Task: estimate the r²SCAN+rVV10 result for the reaction Al-O + HBr → Al-Br + H-O of one molecule with one Al-O bond in amorphous Al$_3$O$_3$N network (at one 1.74 Å bond picked for a low transition state, with the attacked Al bonded to 2 O and 2 N, and the leaving O to 3 Al at angles of 90° and 124° to the bond, in the product) (remark: a learned potential made the glass; other bonds change too; the molecule falls apart with no barrier; the attacked bond doesn't fully break).
Answer: Bader atomic charge Q of the attacked aluminum centre 2.45 e, QTAIM charge of the leaving O atom -1.54 e, QTAIM charge of the molecule's Br atom -0.80 e and Bader charge of the transferred hydrogen 0.66 e